First-principles data

electron-impact fragmentation of NiH$_{2}$ gas into the cation NiH⁺ and the atomic anion H⁻ by ωB97M-V//ωB97X-D3(BJ) (remark: not checked against measurements; a ground state's spin is unsure) => 0 K thermochemical limit for the reaction 9.78 eV
C54-TiSi$_{2}$(111) slab with one Ag atom substituted at the Ti site 1.0 Å below its Si-terminated surface, c > b > a cell setting by RPBE on rescaled rev-vdW-DF2 geometries (remark: the same calculation in rev-vdW-DF2 missed its lab check on pure metals; the clean surface is partly reconstructed) => substitution energy of Ag for Ti relative to bulk Ag and bulk Ti 2.23 eV, energy of the impurity at this site relative to the same kind of site 4.7 Å deep (negative means more stable here) -1.18 eV
isolated slab with 8 metal-atom layers built from bulk ferroelectric Pca21 HfO$_{2}$ in the (110) orientation, polar c axis, 1 × (3 O → 2 N) per 36 Å² cell on each surface by r²SCAN+rVV10 (remark: not checked against measurements) => mid-film polar off-centering as a proportion of bulk, measured along the bulk off-centering direction 91 %, magnitude of the cation off-centring relative to the anions, parallel to the surface, at the centre of the film 0.262 angstrom, unsigned cation–anion polar displacement along the film normal at mid-thickness 0.000 angstrom
the gas-phase reaction Ti(NMe2)3(NC4H8) → Ti(NMe2)3 + NC4H8, NC4H8: pyrrolidino by a collision-limit estimate on ωB97M-V//PBE0-D3(BJ) (remark: not checked against measurements; unsure, as CCSD(T) disagrees) => log10 of the upper limit to the high-pressure-limit rate constant (s⁻¹) at 200 °C -15.2, log10 of the upper limit to the high-pressure-limit rate constant (s⁻¹) at 300 °C -9.1, log10 of the upper limit to the high-pressure-limit rate constant (s⁻¹) at 400 °C -4.8